Calculated properties

Calculations on Ca4Te3O [Pm-3m] with hybrid DFT (HSE06) yield a volume of 28.9 Å³/atom.